First-principles data

Task: estimate the r2SCAN-D4/SMD//B3LYP-D4 with no outer waters result for [Ni(C6H5N3)(H2O)5]²⁺(aq) + C6H5N3(aq) ⇌ [Ni(C6H5N3)2(H2O)4]²⁺(aq) + H2O (ligand, in any protonation state: benzotriazole) (remark: the same calculation in ωB97M-V/SMD missed its lab check; the method's mean absolute error on like measurements is 10.1 log units).
Answer: log10 of the binding constant at 25 °C 2.3

Task: estimate the ωB97M-V/SMD//B3LYP-D4 with 12 explicit outer waters result for the aqueous equilibrium [Cu(C3H4N2)2]⁺ + C3H4N2 ⇌ [Cu(C3H4N2)3]⁺ (ligand, in any protonation state: imidazole) (remark: this method missed its lab check; the method's mean absolute error on like measurements is 2.5 log units).
Answer: log10 of the binding constant at 25 °C 2.3 and standard Gibbs energy of reaction at 25 °C -13.3 kJ/mol